DFT results

When the AcHO (101̄0) surface (space group R3̄m) (6.0 Å film) is calculated with PBEsol, the vertical distance between the film's topmost and bottommost nuclei is 6.084 Å and the shortest interatomic contact is 2.141 Å.